Calculated properties

| Compound | Space group | Case | Theory | Density of states within about 0.2 eV of the Fermi level [states/eV per atom] |
|---|---|---|---|---|
| orthorhombic Mo₄Ir₂PtAg | Pmm2, No. 25 | (001)-plane biaxial strain: +0.75% | r2SCAN-L | 0.592 |
| trigonal Ti₆O | P-31m, No. 162 | uniaxial strain ε = +1% along [0001] | MGGAC | 0.635 |